First-principles data

DFT (LDA) gives a 2D sheet of NbS₂ (remark: doubtful) a DOS near EF (about ±0.4 eV) of 0.674 states/eV per atom.